We ran DD-r²SCANH on MgGa2SiN4 [I-42m] (at 9 GPa) and found that its calculated minimum direct band gap is 5.522 eV.

We ran r2SCAN meta-GGA on trigonal Ag3O (silver oxide) [P-31m] (remark: doubtful) and found that its basal-plane ρe-ph at 300 K is 69.67 μΩ-cm, its phonon-limited resistivity along the c axis at 300 K is 43.72 μΩ-cm, its e-ph coupling constant is 0.147 and its electron mean free path at 300 K is 12.55 nm.